Compound; Case; Method; Remark; Site-to-site spread (1σ) in formation energy next to voids for charge state 0 [eV]
interstitial molecular N₂ in low-density amorphous InGaZnO₄ (ρ = 4.75 g/cm³); electron chemical potential at the CBM, N₂ gas reservoir; r2SCAN; "a learned potential made the glass; not checked against measurements; without dispersion"; 0.03